Formula, Symmetry, Method, Calculated TB-mBJ direct–fundamental bandgap difference ΔE_g [eV]
hexagonal gadox, P-3m1, mBJ, 0.06
BiSbTe3, R3m, mBJ, 0.00